- orthorhombic Cu2ZnTi2Ta2O12 (space group P222): r2SCAN+U with the gap of HSE06, with independent particles film k at 193 nm 1.13, film RI at 193 nm 2.24
- MgGa2N2 (space group R-3m): r2SCAN with the gap of HSE06, with independent particles film k at 193 nm 1.83, film RI at 193 nm 2.69
- hexagonal MnRhSn (space group P63/mmc): r2SCAN, with independent particles film k at 193 nm 1.89, film RI at 193 nm 1.93, thickness for OD 3 at 193 nm 56 nm
- tetragonal Ag2ZnI4 (silver tetraiodozincate) (space group I-4): r2SCAN+rVV10 with the gap of HSE06, with independent particles film k at 193 nm 1.18, film RI at 193 nm 2.46